Simulation summary

aqueous [TiO(H$_{3}$SiO$_{4}$)(OH)$_{2}$]⁻ ion, tetrahedral, singlet, ligand bound by 1 O, protonated at O ×3; ligand, in any protonation state: silicate; ωB97M-V/SMD//B3LYP-D4 with no outer waters; Wiberg bond index between Ti and the ligand O atom 0.69; Wiberg index of the titanium–oxo bond 1.66; lowest Ti–OH Wiberg bond index 0.79; highest WBI among the Ti–OH bonds 0.82